Within HSE06 ΔSCF on r2SCAN+rVV10 geometries, a surface Si atom (bonded to 3 Si, and to O of the adsorbate; level with the adsorbate-free surface's top heavy atom) beside reacted HCOOH (turned into CH3O2 (with H from the slab, on Si)) on (2×1)-reconstructed Si(100) surface with each dimer atom capped by one H (adsorbed at a surface density of 0.85 × 10¹⁴ per cm²) (remark: other products may be lower) is found to have a binding energy Eb of the silicon 2p3/2 level with respect to the vacuum level of the surface without adsorbates (calibrated to one measured line) of 104.80 eV and a Si 2p3/2 binding energy shift relative to the substrate peak of 0.89 eV.